Cu [Fm-3m], cleavage through a sheet of Fe on Cu sites in the (111) plane, 4.52 Fe per nm² or 1 per 4 primitive cells of the plane, neutral cell, cut between atomic planes 2.06 Å apart; DFT-r2SCAN (remark: not checked against measurements); rigid ΔW_sep per Fe atom (doped minus pure crystal) 0.11 eV; critical cleavage stress σc for rigid separation 22.4 GPa; relative change in maximum cleavage stress compared with the pristine crystal 0.7 %